Computed values

[r²SCAN] triclinic BeAg2SiTe3S (P1, #1): hole mass (harmonic mean over directions) = 0.284 m_e, median energy of the optical transitions = 4.552 eV